Computed values

According to HSE12s, the (010) surface of La5IrGa2 in Pbam (18.1 Å film) (remark: doubtful: it includes the strain energy of another functional's geometry) has a specific surface energy of 0.8 J/m^2.
According to DFT-PBEsol, a Sn2AgNi3Sb(010) slab in Cm, No. 8 (d_slab = 8.2 Å) has a specific surface energy of 1.1 J/m^2.
At the PET-OMat-S (machine-learned potential) level, a NiCoGe(10-10) slab in P-62m, No. 189 (d_slab = 17.1 Å) shows a specific surface energy of 1.8 J/m^2.
According to DFT-HSE06, the (10-10) surface of CsVI3 in P63/mmc (13.8 Å film) (remark: not the ground state) has a specific surface energy of 0.1 J/m^2.
According to DFT-r2SCAN, an Al5Ni2Zr(100) slab in I4/mmm, No. 139 (d_slab = 8.0 Å) has a specific surface energy of 1.9 J/m^2.
At the HSE12 level, an Al5Co6Ti(010) slab in Cmmm, No. 65 (d_slab = 18.1 Å) (remark: doubtful: it includes the strain energy of another functional's geometry) shows a specific surface energy of 2.1 J/m^2.
At the DFT-PBEsol level, a SnIn2TeO8(010) slab in Cmmm, No. 65 (d_slab = 10.5 Å) shows a specific surface energy of 0.6 J/m^2.
According to DFT-HSE06, an AuPd2Te6(11-20) slab in P-31m, No. 162 (d_slab = 14.2 Å) (remark: doubtful: it includes the strain energy of another functional's geometry) has a specific surface energy of 0.1 J/m^2.
According to BEEF-vdW, the (111) surface of Rb2PdF6 in Fm-3m (9.9 Å film) (remark: doubtful: it includes the strain energy of another functional's geometry) has a specific surface energy of 0.2 J/m^2.
At the r2SCAN+D3(BJ) level, an Y2S3(010) slab in Pnma, No. 62 (d_slab = 7.7 Å) shows a specific surface energy of 1.0 J/m^2.
According to optB88-vdW, a HgCdS2(110) slab in I-42d, No. 122 (d_slab = 4.1 Å) (remark: doubtful: it includes the strain energy of another functional's geometry) has a specific surface energy of 0.4 J/m^2.
At the DFT-r2SCAN level, a D024 Pt3Ti(0001) slab in P63/mmc, No. 194 (d_slab = 11.2 Å) shows a specific surface energy of 2.0 J/m^2.
At the DFT-HSE06 level, a Sr2GeAsSb(100) slab in P-1, No. 2 (d_slab = 13.5 Å) (remark: doubtful: it includes the strain energy of another functional's geometry) shows a specific surface energy of 0.5 J/m^2.
According to DFT-r2SCAN, a TiSr2O3F2(100) slab in P4/nmm, No. 129 (d_slab = 3.8 Å) has a specific surface energy of 0.6 J/m^2.
At the vdW-DF-cx level, the (010) surface of Ti2Ni2GeSi in Pmc21 (7.0 Å film) (remark: doubtful: it includes the strain energy of another functional's geometry) shows a specific surface energy of 2.7 J/m^2.
According to r2SCAN+rVV10, a CuYSTe(010) slab in P21/c, No. 14 (d_slab = 11.0 Å) has a specific surface energy of 1.0 J/m^2.
According to DFT-HSE06, the (10-10) surface of Mg5Bi in P-62m (9.6 Å film) (remark: doubtful: it includes the strain energy of another functional's geometry) has a specific surface energy of 0.7 J/m^2.
At the DFT-PBEsol level, a Ru5V3(100) slab in Pbam, No. 55 (d_slab = 7.8 Å) shows a specific surface energy of 3.3 J/m^2.
According to DFT-PBEsol, an AgPdPtB(11-20) slab in R3m, No. 160 (d_slab = 7.7 Å) has a specific surface energy of 1.6 J/m^2.
According to DFT-r2SCAN, a Rh5Y4Sr(110) slab in P4/mmm, No. 123 (d_slab = 9.6 Å) has a specific surface energy of 1.3 J/m^2.
At the PET-OMat-S (machine-learned potential) level, a PtLa2As2(10-10) slab in P63/mmc, No. 194 (d_slab = 7.5 Å) shows a specific surface energy of 1.1 J/m^2.
According to DFT-r2SCAN, a Sn3RuY(100) slab in I4mm, No. 107 (d_slab = 4.7 Å) (remark: doubtful: the cells may differ in a second way, such as a distortion that only some of them made, so their differences needn't come from the stated change) has a specific surface energy of 0.8 J/m^2.
At the BEEF-vdW level, the (110) surface of IrAu8 in I4/mmm (12.2 Å film) (remark: doubtful: it includes the strain energy of another functional's geometry) shows a specific surface energy of 0.9 J/m^2.
According to HSE03, the (101) surface of V2MoAu in P4/nmm (9.0 Å film) (remark: doubtful: it includes the strain energy of another functional's geometry) has a specific surface energy of 2.5 J/m^2.